Computed values

- ZrSnS3Te (P1), 3 + 3 superlattice: DFT-PBEsol hole eff. mass (directional harmonic avg.) 4.509 m0